Calculated properties

compound, space group, functional, remark, result, lab value
Cm(OH)₂Cl, P2₁/m, r²SCAN, -, EFG V_zz (Cl) 2.74 ×10²¹ V/m²; electric field gradient asymmetry η at the chlorine nucleus 0.86; Cl quadrupolar coupling constant C_Q (absolute value) 5.41 MHz; max. NQR freq. (Cl) 3.02 MHz, -
calcium disilicide, P4₃32, r²SCAN, -, EFG V_zz (Ca) 2.36 ×10²¹ V/m²; electric field gradient asymmetry η at the calcium nucleus 0.00; Ca quadrupolar coupling constant C_Q (absolute value) 2.33 MHz; max. NQR freq. (Ca) 0.500 MHz; EFG V_zz (Si) -2.97 ×10²¹ V/m²; electric field gradient asymmetry η at the silicon nucleus 0.00, -
Sc₃IrAl₃Ge₂, P-62m, r²SCAN, -, real part ε_1 of the complex permittivity for 633 nm light 15; imaginary part of the dielectric function at 633 nm 19, -
ScTiFe2, P4/mmm, r²SCAN, -, ω_p 4.93 eV; root mean square (RMS) electron velocity on the Fermi surface 3.84 ×10⁵ m/s; ρλ 8.98 ×10⁻¹⁶ Ω m²; min. plasma freq. 4.47 eV; max. plasma freq. 5.14 eV; ρ × λ (best axis) 7.70 ×10⁻¹⁶ Ω m², -
La₆RuIr₂Cl₃, C2/m, r²SCAN+rVV10, -, L* (CIELAB colour) 63; colour parameter a* 5; CIELAB b* -4; colour coordinate C* (CIELAB) 6, -
NiAuSb₂, P-3m1, r²SCAN, -, average Bader charge of Ni -0.14 e; average Bader charge of Au -0.49 e; average Bader charge of Sb 0.31 e, -
C8H16Au2N8Pt, P-1, HSE, -, "calculated minimum direct band gap 2.76 eV; calculated band gap including spin-orbit coupling 2.53 eV; calculated direct gap E_g,dir with spin-orbit coupling included 2.56 eV", -
t-zirconia, -, r²SCAN, -, "bulk modulus divided by modulus of rigidity 2.67; speed of sound (longitudinal) 6.84 km s⁻¹; S-wave velocity V_S 3.42 km s⁻¹; average sound velocity 3.83 km s⁻¹; T_Debye 509 K; κ_L,min 1.5 W/(m·K)", "ZrO2 (phase not stated): longitudinal speed of sound 7020 m/s (ceramic, sample density 5.70 g/cm3), transverse speed of sound 3660 m/s (ceramic, sample density 5.70 g/cm3)"
Rb₂PoSe₄, C2/m, r²SCAN+rVV10 shifted to the HSE06 gap, -, refractive index in the long-wavelength limit 2.67; clamped-ion dielectric permittivity ε(∞) 7.15; index of refraction at 589 nm 3.29; long-wavelength birefringence 0.394; 589 nm birefringence 0.250; direct-transition absorption onset at α = 1 × 10⁴ cm⁻¹ 1.89 eV, -
C₉H₂₅NOPbSi₂, P-1, r²SCAN+rVV10, -, electron DOS effective mass 11 m_0; CB effective density of states at 300 K 9.1e+20 cm^-3; E_CB2 − E_CB1 0.71 eV; hole mass 24 m_0; density of states effective mass of holes 12 m_0; valence-band effective DOS at 300 K 1e+21 cm^-3, -
CsTlMn₂Br₆, C2/c, r²SCAN+U+rVV10, -, magnitude of the spin contribution to the manganese magnetic moment in the presence of SOC 4.39 Bohr magnetons, -
Ca4SbNTe, Cmcm, r²SCAN+rVV10, -, electron effective mass along c 0.25 m_0; m_e*[100] 0.25 m_0; electron m* (∥ b) 1.1 m_0, -
Nb2N3, Pnma, r²SCAN, -, bare conduction-electron plasma energy E_p 2.62 eV; unscreened plasma energy (minimum over polarisation directions) 1.67 eV; ħω of the lowest plasmon 13.81 eV; α_s (opaque sample) 61 %; fraction of daylight transmitted by a 10-nm-thick film 35 %; bandwidth of hyperbolic dispersion 0.00 eV, -
C₆H₄Cl₂MnN₂, P2₁/c, r²SCAN+rVV10, -, calculated band gap 2.05 eV, -
C14H11ClN2O4S, P21, r²SCAN+rVV10, -, "hole effective mass at 3° from the normal to the ab plane 5.2 m_0; m*_h,b 6.0 m_0; hole eff. mass (3° from a) 31 m_0", -
MnPt₆Cu₅, Cmmm, r²SCAN, -, ΔE_hull 14 meV/atom; atomization energy per atom 5.00 eV per atom; density ρ 15.63 g/cc; SOC-corrected formation energy -0.255 eV per atom; E_coh with spin-orbit coupling 4.72 eV per atom, -
Mg₄FeO₅, P-1, r²SCAN+U, -, electron DOS effective mass 16 m_0; CB effective density of states at 300 K 1.6e+21 cm^-3; energy separation to the next conduction band of the same spin 0.13 eV; hole mass 26 m_0; density of states effective mass of holes 15 m_0; valence-band effective DOS at 300 K 1.4e+21 cm^-3, -
LiTlFe₂Br₈, C2/m, r²SCAN+U+rVV10, -, calculated band gap 2.02 eV, -
BiNbO4, I41/a, r²SCAN shifted to the HSE06 gap, -, ordinary refractive index at 589 nm 2.48; index of refraction for c-polarized light (589 nm) 2.35, -
RhPt₃, P4/mmm, r²SCAN, -, calculated band gap 0.00 eV, -
Mg₈AuZn₂, C2/m, r²SCAN, -, spectral reflectance R(λ) at 450 nm 82 %; spectral reflectance R(λ) at 550 nm 82 %; spectral reflectance R(λ) at 633 nm 81 %; spectral reflectance R(λ) at 650 nm 81 %, -
Na₁₀SrSn₁₂, I-43m, r²SCAN, -, heat of formation -0.33 eV per atom, -
Ba₂NbOS₃, Immm, r²SCAN, -, average Bader charge of Ba 1.48 e; average Bader charge of Nb 2.14 e; average Bader charge of O -1.23 e; average Bader charge of S -1.29 e, -
Y₂Zn₂Al₃, Cmcm, r²SCAN, -, Y 4d PDOS per atom integrated over occupied states 2.3; occupied Y 4d band center relative to the Fermi level -1.87 eV; Zn 3d PDOS per atom integrated over occupied states 9.9; occupied Zn 3d band center relative to the Fermi level -7.58 eV; Al 3p PDOS per atom integrated over occupied states 2.7; occupied Al 3p band center relative to the Fermi level -2.38 eV, -
LaMgGa₄, P6/mmm, r²SCAN, "metallic, and in good metals electrons carry most of the heat", "bulk modulus divided by modulus of rigidity 1.99; speed of sound (longitudinal) 4.36 km s⁻¹; S-wave velocity V_S 2.39 km s⁻¹; average sound velocity 2.67 km s⁻¹; T_Debye 291 K; κ_L,min 0.68 W/(m·K)", -
CsAg3Se2, P-3m1, HSE, -, calculated minimum direct band gap 3.05 eV; calculated band gap including spin-orbit coupling 2.56 eV, -
LaPrBr₅, P2₁/m, r²SCAN+rVV10, -, non-4f contribution to the total magnetic moment 0.00 μB per formula unit, -
HfZrNi₂, Amm2, r²SCAN, -, C11 223 GPa; C12 135 GPa; C13 129 GPa; C22 207 GPa; C23 106 GPa; C33 227 GPa, -
La₂ScSnC, P4/mmm, r²SCAN, -, absorptive part of the interband relative permittivity at 3 eV 14; absorptive part of the interband relative permittivity at 5 eV 8.7, -
epsilon-ytterbium(III) sulfide, -, r²SCAN, -, net magnetization 0.00 μB per atom, -
BaCa₄Rh, C2/c, r²SCAN, -, average volume per atom 39.5 Å3/atom, -
Y2Ir4SnGe3, P-4m2, r²SCAN, -, ω_p 3.90 eV; root mean square (RMS) electron velocity on the Fermi surface 4.85 ×10⁵ m/s; ρλ 16.8 ×10⁻¹⁶ Ω m²; min. plasma freq. 2.58 eV; max. plasma freq. 4.41 eV; ρ × λ (best axis) 13.4 ×10⁻¹⁶ Ω m², -